First-principles data

binary-encounter-Bethe (BEB) theory on Hartree-Fock orbitals with an ωB97M-V threshold gives gaseous BMe2(OH2) (name: aquadimethylboron) (remark: not checked against measurements) a total electron-impact ionization cross section at 50 eV of 10.6 Å², a total electron-impact ionization cross section at 70 eV of 11.1 Å², a total electron-impact ionization cross section at 100 eV of 10.7 Å², a total electron-impact ionization cross section at 200 eV of 8.40 Å², a total electron-impact ionization cross section at 500 eV of 4.90 Å² and a total electron-impact ionization cross section at 1000 eV of 2.96 Å². binary-encounter-Bethe (BEB) theory on Hartree-Fock orbitals with an ωB97M-V threshold gives gaseous Ni(CO)(PF3) (name: carbonyl(trifluorophosphine)nickel) (remark: not checked against measurements; its ionization threshold is unsure; Hartree-Fock's electronic state may differ from DFT's) a total electron-impact ionization cross section at 50 eV of 8.63 Å², a total electron-impact ionization cross section at 70 eV of 10.2 Å², a total electron-impact ionization cross section at 100 eV of 11.0 Å², a total electron-impact ionization cross section at 200 eV of 10.3 Å², a total electron-impact ionization cross section at 500 eV of 7.08 Å² and a total electron-impact ionization cross section at 1000 eV of 4.60 Å². binary-encounter-Bethe (BEB) theory on Hartree-Fock orbitals with an ωB97M-V threshold gives gaseous Li(MeCp) (name: (methylcyclopentadienyl)lithium) (remark: not checked against measurements) a total electron-impact ionization cross section at 50 eV of 15.4 Å², a total electron-impact ionization cross section at 70 eV of 16.0 Å², a total electron-impact ionization cross section at 100 eV of 15.3 Å², a total electron-impact ionization cross section at 200 eV of 11.9 Å², a total electron-impact ionization cross section at 500 eV of 6.87 Å² and a total electron-impact ionization cross section at 1000 eV of 4.14 Å². binary-encounter-Bethe (BEB) theory on Hartree-Fock orbitals with an ωB97M-V threshold predicts that gaseous InH2(NEt2) (name: (diethylamido)dihydridoindium) (remark: not checked against measurements) has a total electron-impact ionization cross section at 50 eV of 16.8 Å², a total electron-impact ionization cross section at 70 eV of 17.9 Å², a total electron-impact ionization cross section at 100 eV of 17.5 Å², a total electron-impact ionization cross section at 200 eV of 14.0 Å², a total electron-impact ionization cross section at 500 eV of 8.38 Å² and a total electron-impact ionization cross section at 1000 eV of 5.13 Å².